Computed values

We ran r2SCAN+D3(BJ) on Pt3Se2Te4 [C2/m] (C2/m-type order, 39% pairs of dissimilar atoms) and found that its heat of formation is -0.41 eV atom⁻¹.
When MnVO4 [P21/c] is calculated with MACE-MPA-0 (machine-learned potential), the V/N is 10.7 A^3/atom.